DFT results

At the r2SCAN+rVV10 level, a top Ni atom (originally bonded to 5 Cl) carrying 1 CH3 (the surface has 1 Cl fewer) on NiCl2(10-14) surface (surface unit cell of 1.44 nm²) (remark: another spin state is close in energy) shows an atomic charge of Ni from Bader analysis of 1.01 e, a combined Bader charge of the ligands of -0.39 e, a Δz(Ni), outward positive of 0.06 Å, a shortest surface bond of the Ni atom of 2.34 Å and a number of unbroken bonds between the Ni atom and the surface of 4.